aluminum on Si sites in the tetragonal MoSi$_2$(110) / N-terminated TiN(111) coincidence interface, solute on an Si site 2.0 Å from the interface, one per 0.71 nm², 4:9 cell match, 0.1° rotation, TiN strain 0.9% and 0.6% by DFT-r2SCAN (remark: not checked against measurements; an idealized interface, with no sites tried inside the TiN) → segregation energy from a substitutional site in bulk MoSi2 (negative if bound) -0.17 eV
C occupying Si sites at the coincidence-lattice interface of tetragonal MoSi$_2$(110) against Ta-terminated TaN(0001) (WC structure), solute on the most compressed Si site, one per 0.71 nm², 4:9 cell match, 0.1° rotation, TaN strain 2.8% and 2.5% by DFT-r2SCAN (remark: not checked against measurements; an idealized interface, with no sites tried inside the TaN) → segregation energy from a substitutional site in bulk MoSi2 (negative if bound) -0.40 eV